Simulation summary

When PtAu (No. 194) is calculated with DFT-r2SCAN, the a-axis lattice constant is 2.810 angstrom, the cell length c is 9.559 angstrom, the mass per unit volume is 19.92 g/cc, the mean nearest-neighbor separation is 2.810 angstrom and the shortest nearest-neighbor distance is 2.810 angstrom. When Al substituting for Ga in AgCd2GaTe4 (I-42m) (1 in 4) is calculated with r²SCAN+D3(BJ), the substitutional energy is -0.41 eV. When a Re substitutional on Mn (Re_Mn) in V2MoMn (No. 123) (1-in-8 replacement) is calculated with r²SCAN+rVV10, the substitutional energy is -0.80 eV. We ran SevenNet-0 (machine-learned potential) on V3Ni2Ir (No. 12) and found that its formation energy per atom is -0.28 eV atom⁻¹. We ran DFT-PBEsol on TaNb10(100) (No. 12) (film 16.2 angstroms in thickness) and found that its vacuum work function is 4.04 eV. We ran DFT-PBEsol on Au3Ag2In (No. 10) and found that its formation energy per atom is -0.10 eV atom⁻¹. We ran r²SCAN+SOC on a neutral Mg antisite on the Au site (MgAu) in MgScAu2 (No. 225) (64-site supercell, all Δμ = 0 relative to the elemental phases) (remark: doubtful: it includes the strain energy of another functional's geometry) and found that its defect formation energy is 1.14 eV. When ordered Hf0.5Ti0.5NbO4(010) (No. 44) (film 10.1 angstroms in thickness) is calculated with DFT-r2SCAN (remark: doubtful: a label or description may not fit the structure that was computed), the vacuum work function is 4.23 eV. When Si substituting for Ga (site 1 of 2) in ZnGa4GeN6 (Cm) (1 in 12) is calculated with DFT-r2SCAN, the substitutional energy is 0.66 eV. When a Gd substitutional on Ag (GdAg) in chalcopyrite silver aluminum ditelluride (1-in-10 replacement) is calculated with DFT-HSE06 (remark: doubtful: the k-mesh, or the interpolation on it, may be too coarse), the calculated maximum bandgap in the neighbourhood of the Fermi energy is 1.641 eV, the total spin moment ms of the cell is 7 μ_B and the max. atomic spin moment ms is 7.171 μ_B. Experimentally, undoped AgAlTe2 (chalcopyrite, I-42d) has a band gap of 2.27 eV (direct). We ran PET-OMat-S (machine-learned potential) on InGa4Al(100) (No. 12) (film 10.2 angstroms in thickness) and found that its surface formation energy is 0.48 J m⁻². When Co3Pd2Ni3(11-20) (No. 160) (film 3.8 angstroms in thickness) is calculated with r²SCAN+rVV10 (remark: doubtful: it includes the strain energy of another functional's geometry), the surface formation energy is 2.37 J m⁻².